F-modified hydroxylated m-HfO₂(-111) (2.3 terminal + 2.3 bridging OH/nm², 3.1 OH/nm² replaced by F), recoil ejection of F from the surface, 1.31 nm² slab at 0 K, F launched at 8.337 eV along the outward normal from 1.11 Å below the top atom, 2 bonds to substrate Hf, single run by r2SCAN molecular dynamics (remark: the fragment may still share charge with the slab where its flight was stopped) → normal kinetic energy of the F atom at 5.99 fs 7.22 eV, normal kinetic energy of the F atom at 12.68 fs 5.37 eV, normal kinetic energy of the F atom at 19.1 fs 4.12 eV, normal kinetic energy of the F atom at 27.88 fs 3.07 eV, normal kinetic energy of the F atom at 36.88 fs 2.44 eV, normal kinetic energy of the F atom at 47.38 fs 2.02 eV